Computed values

CaPbTe2 (P4/mmm, tetragonal), neutral lead-on-calcium antisite (Pb(Ca)), 32-atom cell, from the pure elements by MACE-MPA-0 (machine-learned potential) -> defect formation energy 2.53 eV
Pt3Zn, (111)-oriented film, about 9 Å thick, with Li for the outermost Zn by DFT-PBEsol -> mean distance to the nearest neighbour 2.687 Å, height between the outermost atoms 7.005 Å, distance from a replaced site to the nearest atom of the rest of the film 2.745 Å
ordered Ge0.5Si0.5O2(010) (Pc, monoclinic), 7.1 Å film by DFT-PBEsol -> calculated band gap 3.01 eV
Cd3TeSe2 (Cmc21) by DFT (r2SCAN) -> energy of formation -0.68 eV/atom